{"compound": "NiZrGeAs", "space_group": "P4/nmm, No. 129", "system": "Ni-site Pt (Pt_{Ni}), 1 of 8 replaced", "method": "r2SCAN meta-GGA", "density of states within about 0.4 eV of the Fermi level [states/eV per atom]": 0.483, "spin polarisation near the Fermi level [%]": -31.03, "largest spin moment on one atom [μB]": 0.480}